Calculated properties

| crystal | symmetry | system | method | unrelaxed formation energy E_f [eV] |
|---|---|---|---|---|
| Y6Ge3SeS2 | C2/m | neutral S vacancy, S-rich | r2SCAN | 5.24 |